monoclinic CrRh2Pt (C2/m, No. 12) was studied in DFT (r2SCAN), where its lattice constant a equals 5.400 Å, its lattice constant b equals 5.401 Å, its lattice constant c equals 3.815 Å, its density equals 13.52 g/cm³, its mean distance to the nearest neighbour equals 2.699 Å and its mean distance from Cr to its 12 nearest neighbours equals 2.699 Å.
tetragonal Mn3Ni2 (P4/mmm, No. 123) was studied in DFT (PBEsol) (remark: doubtful), where its lattice constant a equals 2.752 Å, its lattice constant c equals 15.29 Å, its density equals 8.090 g/cm³ and its mean distance to the nearest neighbour equals 2.470 Å.
tetragonal Ti8Fe2ZnCd (I4/mmm, No. 139) (+0.75% axial strain in the [001] direction) was studied in DFT (r2SCAN), where its lattice constant a equals 4.169 Å, its lattice constant c equals 21.61 Å, its density equals 5.945 g/cm³, its mean distance to the nearest neighbour equals 2.701 Å, its shortest distance from Fe to its first shell of neighbours equals 2.552 Å and its longest distance from Fe to its first shell of neighbours equals 2.554 Å.
Within DFT (PBEsol), monoclinic Pd4Ni (C2/m, No. 12) is found to have a lattice constant a of 4.697 Å, a lattice constant b of 2.716 Å, a lattice constant c of 10.98 Å, a density of 11.60 g/cm³, a mean distance to the nearest neighbour of 2.620 Å and a mean distance from Pd to its 12 nearest neighbours of 2.713 Å.
Within DFT (r2SCAN), rhombohedral MgCdSeTe (R3m, No. 160) (under an applied pressure of 2 GPa) is found to have a lattice constant a of 4.366 Å, a lattice constant c of 21.43 Å, a density of 4.834 g/cm³, a mean distance to the nearest neighbour of 2.647 Å, a shortest distance from Mg to its first shell of neighbours of 2.600 Å and a longest distance from Mg to its first shell of neighbours of 2.761 Å.
trigonal Ca2Al2Se5 (P-3m1, No. 164) was studied in HSE06+D3, where its lattice constant a equals 4.006 Å, its lattice constant c equals 16.84 Å, its density equals 3.754 g/cm³ and its mean distance to the nearest neighbour equals 2.526 Å.
triclinic BaBiO3 (P-1, No. 2) was studied in DFT (PBEsol), where its lattice constant a equals 6.115 Å, its lattice constant b equals 6.117 Å, its lattice constant c equals 6.145 Å, its density equals 8.002 g/cm³, its mean distance to the nearest neighbour equals 2.255 Å and its mean distance from Bi to its 6 nearest neighbours equals 2.212 Å. When BaBiO3 (orthorhombic) is measured, the density is 7.88 g/cm³.
GaBNP (P3m1) (at 4 GPa) was studied in DFT (r2SCAN), where its lattice constant a equals 3.164 Å, its lattice constant c equals 5.324 Å, its density equals 4.514 g/cm³, its mean distance to the nearest neighbour equals 1.769 Å, its shortest distance from P to its first shell of neighbours equals 1.966 Å and its longest distance from P to its first shell of neighbours equals 1.966 Å.
Within DFT (r2SCAN), tetragonal Sc2NbZn (P4/mmm, No. 123) is found to have a lattice constant a of 3.127 Å, a lattice constant c of 7.984 Å, a density of 5.281 g/cm³, a mean distance to the nearest neighbour of 2.935 Å, a shortest distance from Sc to its first shell of neighbours of 2.889 Å and a longest distance from Sc to its first shell of neighbours of 3.127 Å.
Within hybrid DFT (HSE06), orthorhombic Rb3CuI2 (Immm, No. 71) (biaxial ε_∥ = +0.5%, (001) plane) is found to have a lattice constant a of 5.244 Å, a lattice constant b of 7.443 Å, a lattice constant c of 15.66 Å, a density of 3.118 g/cm³, a mean distance to the nearest neighbour of 3.689 Å and a shortest distance from Rb to its first shell of neighbours of 3.671 Å.
Within hybrid DFT (HSE06), tetragonal AgMn2InTe4 (I-42m, No. 121) is found to have a lattice constant a of 6.467 Å, a lattice constant c of 12.72 Å, a density of 5.260 g/cm³, a mean distance to the nearest neighbour of 2.773 Å, a shortest distance from In to its first shell of neighbours of 2.805 Å and a longest distance from In to its first shell of neighbours of 2.805 Å.
Within DFT (PBEsol), cubic antiperovskite Ca3NSb (under an applied pressure of 4.5 GPa) is found to have a lattice constant a of 4.701 Å, a density of 4.091 g/cm³, a mean distance to the nearest neighbour of 2.545 Å, a shortest distance from Ca to its first shell of neighbours of 2.351 Å, a longest distance from Ca to its first shell of neighbours of 2.351 Å and a change in volume of -6.116 %. As measured, Ca3NSb (cubic antiperovskite, Pm-3m) at ambient pressure has a = 4.854 Å.